DFT results

Crystal; Space group; Case; Functional; Remark; Result
AlN(10-10) passivated with NH2 on Al and H on N, one on each top-layer atom; -; "reaction N-AlMe(OiPr)* + NH3 → N-Al(NH2)(OiPr)* + CH4 (co-reactant's ligand exchange; following N-H* + AlMe2(OiPr) → N-AlMe(OiPr)* + CH4; the grafted Al is bonded to one N and one NH2 of the surface), A = 0.93 nm² per surface cell"; ωB97M-V//r²SCAN+rVV10; not checked against measurements; "adsorption energy before reaction (negative if bound) -0.40 eV; reaction energy (from the separated reactants to the separated products) -0.25 eV; reaction energy (from the separated reactants to the separated products, at the best site found) -1.06 eV; reaction energy (from the separated reactants to the adsorbed products, before desorption) -0.51 eV; desorption energy of the gaseous product 0.26 eV"
Bi-substituted SiGe (F-43m, 1.56% Bi occupancy on the Si site, 3.7×10²⁰ cm⁻³); -; ordered alloy supercell, periodic charge-neutral doping, pristine r2SCAN lattice constants, SOC not included; TASK on r²SCAN geometries; not checked against measurements; Fermi level above the conduction band edge (undoped host with as many electrons in jellium) 0.148 eV
TaC; Fm-3m; fluorine interstitial defect, lowest-energy site, F kicks out C and occupies its site, F coordinated by 6 Ta and 4 C, host C displaced off-lattice, F referenced to HF with H2 as by-product; r²SCAN+rVV10 on rescaled r²SCAN geometries; not checked against measurements; "solution energy (without zero-point energy) 5.38 eV; solution energy (with zero-point energy from r2SCAN) 5.32 eV"
monoclinic HfO2; P21/c; interstitial Ru, net spin 2 μB at charge +2 and 1 μB at charge +1; HISS; "the spin is unsure; such values missed their lab check"; emission width at 0 K (electron capture at charge +2) 0.53 eV